First-principles data

- Al₃Cu₇Th₂ (P2/m, #10): DFT-r2SCAN magnetic moment 0.00 μB per atom